First-principles data

amorphous indium gallium zinc oxide with an atomic ratio of In:Ga:Zn = 5:1:6, In atom (with a share of the trapped electrons; neighbours O at 2.11, 2.13, 2.16 and 2.65 Å; nearest metal In at 2.78 Å; 4.52 Å from the defect) at interstitial H (charge -1; as a hydroxyl; nearest metals Zn at 2.4 Å, In at 2.6 Å, In at 2.8 Å, In at 2.9 Å and In at 3.1 Å); HSE06 on r2SCAN geometries (remark: such values missed their lab check, which had only other elements; a learned potential made the glass; metals trap two of the electrons, and in HSE06 such forms are almost never as stable as charge +1; includes a lasting rearrangement of the glass); ¹¹⁵In quadrupolar coupling constant C_Q 261 MHz; asymmetry parameter of the nuclear quadrupole interaction 0.72
glassy InGaZnO4, In atom (bonded to 5 O; 3.29 Å from the defect) at an O vacancy (charge +2; the missing O was bonded to 1 In, 2 Ga and 1 Zn; nearest metals Ga at 2.2 Å, Ga at 2.2 Å, In at 2.3 Å, Zn at 2.7 Å and In at 3.3 Å); DFT-r2SCAN (remark: such values missed their lab check, which had only other elements; a learned potential made the glass; the sign means little, as η is near 1); ¹¹⁵In quadrupolar coupling constant C_Q 66 MHz; asymmetry parameter of the nuclear quadrupole interaction 0.92
non-crystalline In-Zn oxide of metal composition In:Zn = 1:1, In atom (bonded to 5 O at 2.13 to 2.22 Å), no defects, quench #4; r2SCAN with semicore states (remark: such values missed their lab check, which had only other elements; a learned potential made the glass); ¹¹⁵In quadrupolar coupling constant C_Q 261 MHz
amorphous indium gallium zinc oxide with an atomic ratio of In:Ga:Zn = 2:1:2, In atom (bonded to 5 O; 3.73 Å from the defect) at an O vacancy holding one H (charge -1; as H on metal; the missing O was bonded to 3 In and 1 Ga; nearest metals Ga at 1.6 Å, In at 2.2 Å, In at 2.4 Å, In at 2.5 Å and Ga at 3.4 Å); DFT-r2SCAN (remark: such values missed their lab check, which had only other elements; a learned potential made the glass; it may ionize in a larger cell; metals trap two of the electrons, and in HSE06 such forms are almost never as stable as charge +1; includes a lasting rearrangement of the glass); ¹¹⁵In quadrupolar coupling constant C_Q 196 MHz; asymmetry parameter of the nuclear quadrupole interaction 0.72
amorphous indium gallium zinc oxide with an atomic ratio of In:Ga:Zn = 3:1:2, In atom (bonded to 5 O; 2.57 Å from the defect) at interstitial H (charge +1; as a hydroxyl; nearest metals Zn at 2.3 Å, Zn at 2.4 Å, In at 2.6 Å, In at 2.6 Å and In at 2.8 Å); DFT-r2SCAN (remark: such values missed their lab check, which had only other elements; a learned potential made the glass); ¹¹⁵In quadrupolar coupling constant C_Q -249 MHz; asymmetry parameter of the nuclear quadrupole interaction 0.20
non-crystalline In-Ga oxide of metal composition In:Ga = 1:2, In atom (bonded to 6 O; to 5 O without the defect; 2.66 Å from the defect) at interstitial H (charge +1; as a hydroxyl; nearest metals Ga at 2.5 Å, Ga at 2.6 Å, In at 2.7 Å, Ga at 2.7 Å and In at 2.9 Å); DFT-r2SCAN (remark: such values missed their lab check, which had only other elements; a learned potential made the glass; includes a lasting rearrangement of the glass); ¹¹⁵In quadrupolar coupling constant C_Q 255 MHz; asymmetry parameter of the nuclear quadrupole interaction 0.56
amorphous indium gallium zinc oxide with an atomic ratio of In:Ga:Zn = 1:3:2, In atom (bonded to 5 O; 2.65 Å from the defect) at an O vacancy (charge +2; the missing O was bonded to 1 In and 2 Ga; nearest metals Ga at 2.2 Å, In at 2.6 Å, Ga at 3.0 Å, Zn at 3.4 Å and In at 3.5 Å); DFT-r2SCAN (remark: such values missed their lab check, which had only other elements; a learned potential made the glass; includes a lasting rearrangement of the glass); ¹¹⁵In quadrupolar coupling constant C_Q 437 MHz; asymmetry parameter of the nuclear quadrupole interaction 0.11
amorphous indium gallium zinc oxide with an atomic ratio of In:Ga:Zn = 3:1:1, In atom (bonded to 6 O; 3.96 Å from the defect) at interstitial H (charge -1; as H on metal; nearest metals Zn at 1.7 Å, In at 1.9 Å, Zn at 2.5 Å, Ga at 3.0 Å and In at 3.1 Å); LAK on r2SCAN geometries (remark: such values missed their lab check, which had only other elements; a learned potential made the glass; usually not the lowest form at this charge); ¹¹⁵In quadrupolar coupling constant C_Q -177 MHz
non-crystalline In-Ga oxide of metal composition In:Ga = 1:1, In atom (bonded to 4 O; to 5 O without the defect; 3.63 Å from the defect) at interstitial H (charge +1; as a hydroxyl; nearest metals Ga at 2.4 Å, In at 2.7 Å, Ga at 3.0 Å, Ga at 3.0 Å and In at 3.1 Å); LAK on r2SCAN geometries (remark: such values missed their lab check, which had only other elements; a learned potential made the glass; the sign means little, as η is near 1); ¹¹⁵In quadrupolar coupling constant C_Q -272 MHz
amorphous indium gallium zinc oxide with an atomic ratio of In:Ga:Zn = 5:1:3, In atom (neighbours O at 2.04, 2.07, 2.11, 2.17 and 2.56 Å; nearest metal Ga at 3.22 Å; 2.47 Å from the defect) at an O vacancy (charge +2; the missing O was bonded to 3 In; nearest metals In at 2.1 Å, In at 2.4 Å, In at 2.5 Å, Ga at 3.1 Å and Zn at 3.5 Å); DFT-r2SCAN (remark: such values missed their lab check, which had only other elements; a learned potential made the glass); ¹¹⁵In quadrupolar coupling constant C_Q 302 MHz; asymmetry parameter of the nuclear quadrupole interaction 0.31
non-crystalline In-Ga oxide of metal composition In:Ga = 2:1, In atom (bonded to 5 O; 2.92 Å from the defect) at interstitial H (charge -1; as a hydroxyl; nearest metals Ga at 2.4 Å, In at 2.6 Å, In at 2.6 Å, Ga at 2.8 Å and In at 2.9 Å); DFT-r2SCAN (remark: such values missed their lab check, which had only other elements; a learned potential made the glass; metals trap two of the electrons, and in HSE06 such forms are almost never as stable as charge +1); ¹¹⁵In quadrupolar coupling constant C_Q 147 MHz; asymmetry parameter of the nuclear quadrupole interaction 0.38
glassy In2O3, In atom (bonded to 6 O at 2.13 to 2.29 Å), no defects, quench #2; r2SCAN with semicore states (remark: such values missed their lab check, which had only other elements; a learned potential made the glass); ¹¹⁵In quadrupolar coupling constant C_Q -225 MHz
amorphous indium gallium zinc oxide with an atomic ratio of In:Ga:Zn = 10:1:1, In atom (bonded to 5 O; to 6 O without the defect; 2.54 Å from the defect) at an O vacancy (charge +2; the missing O was bonded to 3 In; nearest metals In at 2.1 Å, In at 2.3 Å, In at 2.5 Å, In at 2.9 Å and In at 3.4 Å); LAK on r2SCAN geometries (remark: such values missed their lab check, which had only other elements; a learned potential made the glass); ¹¹⁵In quadrupolar coupling constant C_Q 277 MHz
amorphous indium gallium zinc oxide with an atomic ratio of In:Ga:Zn = 2:1:1, In atom (bonded to 5 O at 2.11 to 2.24 Å) (the lower in coupling of 2 such), no defects, quench #2; r2SCAN with semicore states (remark: such values missed their lab check, which had only other elements; a learned potential made the glass); ¹¹⁵In quadrupolar coupling constant C_Q -188 MHz
amorphous indium gallium zinc oxide with an atomic ratio of In:Ga:Zn = 4:1:1, In atom (bonded to 6 O; to 5 O without the defect; 2.18 Å from the defect) at an O vacancy (charge +2; the missing O was bonded to 4 In; nearest metals In at 2.2 Å, In at 2.2 Å, In at 2.7 Å, In at 3.4 Å and In at 3.7 Å); DFT-r2SCAN (remark: such values missed their lab check, which had only other elements; a learned potential made the glass; includes a lasting rearrangement of the glass); ¹¹⁵In quadrupolar coupling constant C_Q 257 MHz; asymmetry parameter of the nuclear quadrupole interaction 0.60
amorphous In-Ga-Zn oxide (In:Ga:Zn = 1:1:2), In atom (bonded to 6 O; 2.58 Å from the defect) at interstitial H (charge +1; as a hydroxyl; nearest metals Zn at 2.2 Å, Zn at 2.5 Å, In at 2.6 Å, In at 2.8 Å and In at 2.8 Å); DFT-r2SCAN (remark: such values missed their lab check, which had only other elements; a learned potential made the glass; the sign means little, as η is near 1); ¹¹⁵In quadrupolar coupling constant C_Q 134 MHz; asymmetry parameter of the nuclear quadrupole interaction 0.98
amorphous indium gallium zinc oxide with an atomic ratio of In:Ga:Zn = 1:2:1, In atom (bonded to 5 O; to 6 O without the defect; 2.87 Å from the defect) at an O vacancy (charge +2; the missing O was bonded to 1 In, 1 Ga and 1 Zn; nearest metals Zn at 2.1 Å, Ga at 2.7 Å, In at 2.9 Å, Zn at 3.4 Å and Ga at 3.5 Å); LAK on r2SCAN geometries (remark: such values missed their lab check, which had only other elements; a learned potential made the glass; includes a lasting rearrangement of the glass); ¹¹⁵In quadrupolar coupling constant C_Q 357 MHz
amorphous In-Ga-Zn oxide (In:Ga:Zn = 2:2:1), In atom (bonded to 6 O at 2.10 to 2.29 Å), defect-free, quenched sample 1; LAK on r2SCAN geometries (remark: such values missed their lab check, which had only other elements; a learned potential made the glass); ¹¹⁵In quadrupolar coupling constant C_Q -220 MHz
non-crystalline In-Zn oxide of metal composition In:Zn = 2:1, In atom (bonded to 5 O; to 6 O without the defect; 2.92 Å from the defect) at interstitial H (charge +1; as a hydroxyl; nearest metals In at 2.4 Å, In at 2.7 Å, In at 2.8 Å, In at 2.9 Å and In at 3.3 Å); DFT-r2SCAN (remark: such values missed their lab check, which had only other elements; a learned potential made the glass); ¹¹⁵In quadrupolar coupling constant C_Q 180 MHz; asymmetry parameter of the nuclear quadrupole interaction 0.57